Calculated properties

compound  space group  case  functional  remark  result
clean β-Ga₂O₃ (010) surface  -  ordered monolayer of the amine C12H27N (R-NH2 → RNH2*, R = dodecyl), 2.91 molecules per square nanometre, with 2 in the computational cell  optB88-vdW on rev-vdW-DF2 geometries  not checked against measurements; the uncoated surface has a lower, rebuilt form; includes a rearrangement of the surface  ΔE_rxn per molecule (vs uncoated surface + gas, negative if favourable) -3.05 eV
HBr on the fully Si–OH terminated Si(111) surface  -  coverage 0.87 × 10¹⁴ cm⁻², molecular state  rev-vdW-DF2//r2SCAN+rVV10  not checked against measurements; an idealized termination; at best metastable, as a reacted form is lower in r2SCAN+rVV10  adsorption energy, negative when adsorption is favourable -0.21 eV
m-ZrO₂  -  N_O-F_O complex, charge -1, spin 1/2, on the O site with 4 Zr at a mean 2.21 Å and the O site with 3 Zr at a mean 2.09 Å, about C1 symmetry, nucleus: F with 3 Zr at 2.18 to 2.31 Å, part of the defect, 2.18 Å from the atom with the most spin  r2SCAN on HSE06 geometries  in a test radical the isotropic part was over 25% off the all-electron value  isotropic ¹⁹F hyperfine coupling constant 13.5 MHz; ¹⁹F dipolar hyperfine coupling T (A∥ = A_iso + 2T) 6.88 MHz
gas-phase dissociative electron attachment e⁻ + P(SiMe3)Cl2 → PCl2 + SiMe3⁻  -  -  PBE0-D3(BJ)//ωB97X-D3(BJ)  not checked against measurements  thermochemical onset at 0 K 2.09 eV
Zr(cyclo[CCHCHCHCH])(CH3)2Cp adsorbed on Al-terminated D023-ZrAl3(110)  -  -  r2SCAN+rVV10//rev-vdW-DF2  the same calculation in rev-vdW-DF2 missed its lab check  ΔEf (vs. Zr(s), CH₄(g), H₂(g)) 11.26 eV
amorphous SiO2 with 4.1 OH per nm²  -  C atom (in C2H5OSi; bonded to 3 H and C) of the adsorbed product of the step O-H* + (O)2Si(OEt)2* → (O)3Si(OEt)* + EtOH (earlier: Si(OEt)4 binds at O-H and loses OEt as EtOH, then the grafted group loses OEt as EtOH to another O-H), coverage 0.69 per nm²  PBEsol ΔSCF on r2SCAN+rVV10 geometries  its lab check passed, but had no case like this; one small patch, and a learned potential made the glass; the surface is metastable, as it has a lower form; the product may have lower forms  BE(C 1s) relative to E_vac of the surface prior to adsorption (single-line experimental calibration) 290.31 eV
H₂ on Co/Si-terminated CoSi(100) with 13.7 preadsorbed Si atoms per nm²  -  periodic surface cell of 1.17 square nanometres  RPBE//rev-vdW-DF2  the same calculation in rev-vdW-DF2 missed its lab check on clean surfaces; it binds differently on the clean surface  adsorption energy relative to that on the clean surface (positive = destabilized) 0.45 eV
dissociative ionization of gaseous TiCl₄(CO) by electron impact to give TiCl₄ + CO⁺ + 2 e⁻  -  -  CCSD(T)//ωB97X-D3(BJ)  not checked against measurements; some of this molecule's thresholds have a large triples correction  thermochemical onset at 0 K 13.99 eV
ordered Hf₀.₅Zr₀.₅O₂  Pc  Oᵢ-W_Hf complex, polar orthorhombic phase, Hf and Zr in alternate (001) planes, charge -2, spin 1, about C1 symmetry, nucleus: Hf with 7 O at 2.04 to 2.25 Å, 3.59 Å from the atom with the most spin  HSE  hardly checked against measurements for such a metal; the isotropic part lacks core polarization  isotropic hyperfine coupling constant of ¹⁷⁷Hf 6.72 MHz; axial part (A∥ − A_iso)/2 of the ¹⁷⁷Hf hyperfine tensor 0.38 MHz
wurtzite AlN  P63mc  Cr on Al's site, net spin 2 μB at charge +1 and 3 μB at charge 0  DD-r2SCAN + one-dimensional multiphonon theory with HSE06 coupling  other routes probably dominate; such values missed their lab check badly, and real capture can be far faster  σp(T = 300 K) for direct multiphonon capture of a hole at a defect of charge 0 1e-24 cm²
the reaction Ru(Me-amd)2(CO)2* + H* → Ru(Me-amd)(CO)2* + HMe-amd* on Ru(10-15) precovered with 11.8 H per nm²  -  1.69 nm² cell, HMe-amd: N,N'-dimethylacetamidine, Me-amd: N,N'-dimethylacetamidinate  optB88-vdW//rev-vdW-DF2  the same calculation in rev-vdW-DF2 missed its lab check on clean surfaces' barriers; an adsorbed state may be short-lived; the barrier may be far too high, as the path may not begin at the reactant's lowest pose; the barrier may be too low, as DFT didn't follow the whole path; DFT didn't follow the whole path  ΔE‡ from the separately adsorbed reactants 1.97 eV
bixbyite In₂O₃  Ia3̄  Nᵢ, charge state +3  HSE  rough, as an atom is too loosely held to be harmonic  N–O stretching force constant for the 2 nearest O atoms among the neighbors of N and of its initial site 45.7 eV/Å²; stretching constant k(N–O) for the 3rd–4th nearest O among atoms neighboring N or its starting site 1.4 eV/Å²
HfO₂ (amorphous, OH coverage 6.7 nm⁻²)  -  reaction O-ZrCl3* + H2O → O-ZrCl2(OH)* + HCl (co-reactant's ligand exchange; following O-H* + ZrCl4 → O-ZrCl3* + HCl; the grafted Zr is bonded to one O and one OH of the surface), computational cell spanning 1.19 nm^2  r2SCAN+rVV10  this method missed its lab check on barriers; a higher saddle may lie on the way; one patch of a glass that a learned potential made; the barrier may be largely the molecule's release from another site; the saddle may be that of another motion  activation energy Ea measured from the adsorbed state 1.19 eV; E(TS) − E(separated reactants) 0.10 eV; ΔE‡_rev (adsorbed products → TS) 0.14 eV; overall barrier for reaction and desorption, taken as the largest uphill energy difference from any earlier to any later state 1.50 eV
a shorted capacitor of polar (Pca21) Hf0.5Zr0.5O2 (001) between W(110) electrodes  -  8 cation planes thick, ordered alloy, bcc W strained to fit the film, abrupt single-domain model, polarization counted from cubic fluorite  RPBE on r2SCAN+rVV10 geometries  the same calculation in r2SCAN+rVV10 missed its lab check; includes any change in the interface's bonding  change in electron barrier height on polarisation reversal (pointing away from the electrode minus towards it) -0.45 eV
an extra Sn atom in amorphous Ta3N5  -  charge +4, mean over cells  r2SCAN+rVV10 on r2SCAN geometries  not checked against measurements; a learned potential made the glass  diffusion barrier for 10 Å of travel starting at the global-minimum site 5.32 eV
MgAl₂O₄ spinel  -  Ni_Al  DD-RSH-CAM  a further charge may be stable; this method missed its lab check  most positive thermodynamically stable charge state 1 e; lower limit of the stable charge states -1 e